DFT results

Q: What does r2SCAN+D3(BJ) give for neutral O at an interstitial site in ordered In0.25Ga0.75S in #156 (32-site supercell)?
A: The calculated maximum gap around the Fermi energy is 1.879 eV and the calculated gap between the highest occupied and lowest unoccupied levels is 1.879 eV.